{"formula": "AuZn4Ga", "sg": "P4/mmm", "xc": "WC", "density of states within about 0.4 eV of the Fermi energy [states/eV per atom]": 0.201}
{"formula": "Au5 La1", "sg": "P6/mmm, #191", "case": "Sc dopant on a La site, 1 out of 6", "xc": "r²SCAN+SOC", "density of states within about 0.4 eV of the Fermi energy [states/eV per atom]": 0.489}
{"formula": "C3 Nb1 Ta1 W2", "sg": "R3m, #160", "case": "neutral vacancy on the Ta sublattice, 28-atom supercell", "xc": "BEEF-vdW", "density of states within about 0.4 eV of the Fermi energy [states/eV per atom]": 0.393}
{"formula": "IrGe2", "sg": "C2/m", "xc": "rev-vdW-DF2", "remark": "doubtful", "density of states within about 0.4 eV of the Fermi energy [states/eV per atom]": 0.349}
{"formula": "molybdenum diphosphide (MoP2)", "sg": "Cmc21, #36", "case": "vanadium dopant on a Mo site, 1 out of 12", "xc": "HSE12", "density of states within about 0.4 eV of the Fermi energy [states/eV per atom]": 0.142}
{"formula": "NbVMo6", "sg": "P4/mmm", "case": "Re substituting for Mo (site 2 of 3), 1 in 24", "xc": "vdW-DF-cx", "density of states within about 0.4 eV of the Fermi energy [states/eV per atom]": 0.543}
{"formula": "Mo3 S7 Se1 Ti1", "sg": "Pm, #6", "case": "Te dopant on a S site (site 6 of 7), 1 out of 28", "xc": "r²SCAN+D3(BJ)", "density of states within about 0.4 eV of the Fermi energy [states/eV per atom]": 0.298}
{"formula": "Ag1 Pt6 Sn1", "sg": "P4/mmm, #123", "xc": "LDA", "density of states within about 0.4 eV of the Fermi energy [states/eV per atom]": 0.866}
{"formula": "Al7 Au2 Sr3", "sg": "C2/m, #12", "case": "Sn dopant on an Al site (7-fold site), 1 out of 21", "xc": "r²SCAN", "density of states within about 0.4 eV of the Fermi energy [states/eV per atom]": 0.383}
{"formula": "FePd4CoPt3", "sg": "Cm", "xc": "HISS", "density of states within about 0.4 eV of the Fermi energy [states/eV per atom]": 0.358, "spin polarization around the Fermi energy [%]": -42.03, "maximum site-projected spin moment [μB]": 3.827}
{"formula": "Mo2 Re2 S5 Te3", "sg": "Pm, #6", "xc": "HSE06", "density of states within about 0.4 eV of the Fermi energy [states/eV per atom]": 0.321}
{"formula": "Cu2 Si4 Ti1 Zr1", "sg": "P4mm, #99", "xc": "BLYP", "density of states within about 0.4 eV of the Fermi energy [states/eV per atom]": 0.419}
{"formula": "Ti1 V5 W2", "sg": "I4/mmm, #139", "case": "Zr dopant on a Ti site, 1 out of 4", "xc": "GGA-PBEsol", "density of states within about 0.4 eV of the Fermi energy [states/eV per atom]": 1.369}
{"formula": "Ge1 Hf1 Pd1", "sg": "P31m, #157", "case": "Sb dopant on a Ge site (next to 6 Hf and 3 Pd), 1 out of 9", "xc": "GGA-PBEsol", "density of states within about 0.4 eV of the Fermi energy [states/eV per atom]": 0.362}
{"formula": "N5 Nb2 Ta3", "sg": "P-6m2, #187", "case": "neutral antisite Ta on the Nb sublattice, 40-atom supercell", "xc": "r²SCAN", "density of states within about 0.4 eV of the Fermi energy [states/eV per atom]": 0.074}
{"formula": "Ni2 Ta5 V1", "sg": "P-4m2, #115", "xc": "HSE12s", "density of states within about 0.4 eV of the Fermi energy [states/eV per atom]": 0.720}
{"formula": "Al1 Ca6 Mg5", "sg": "C2/m, #12", "case": "neutral vacancy on the Mg sublattice (site 3 of 3), 24-atom supercell", "xc": "HSE06", "density of states within about 0.4 eV of the Fermi energy [states/eV per atom]": 0.598}
{"formula": "1T-PtSe2", "sg": "P-3m1", "case": "Be substituting for Pt, 1 in 9", "xc": "HSE06+D3(BJ)", "density of states within about 0.4 eV of the Fermi energy [states/eV per atom]": 0.186}
{"formula": "ε-titanium monoxide", "xc": "MVS", "density of states within about 0.4 eV of the Fermi energy [states/eV per atom]": 0.161}
{"formula": "Cu1 La1 Mg1 Zn1", "sg": "F-43m, #216", "case": "Au dopant on a Mg site, 1 out of 8", "xc": "HSE06", "density of states within about 0.4 eV of the Fermi energy [states/eV per atom]": 0.471}
{"formula": "La4PtAu2Pb", "sg": "Cm", "xc": "GGA-PBEsol", "density of states within about 0.4 eV of the Fermi energy [states/eV per atom]": 0.849, "energy of mixing ΔE_mix (reference states: La4Au3Pb and La4Pt3Pb, both in space group Pmm2) [meV/atom]": 1.421}
{"formula": "paramontroseite vanadium dioxide", "case": "Sn dopant on a vanadium site, 1 out of 8", "xc": "GGA-PBEsol", "density of states within about 0.4 eV of the Fermi energy [states/eV per atom]": 0.512, "spin polarization around the Fermi energy [%]": 90.52, "net spin magnetic moment per cell [μB]": 7, "maximum site-projected spin moment [μB]": 0.928}
{"formula": "C1 Si6 Sn1", "sg": "P3m1, #156", "xc": "LAK", "remark": "doubtful: the k-mesh, or the interpolation on it, may be too coarse", "density of states within about 0.4 eV of the Fermi energy [states/eV per atom]": 0.118}
{"formula": "Mg3 Pd2 Pt1 Y3", "sg": "P31m, #157", "case": "neutral antisite Pt on the Y sublattice, 54-atom supercell", "xc": "GGA-PBEsol", "density of states within about 0.4 eV of the Fermi energy [states/eV per atom]": 0.668}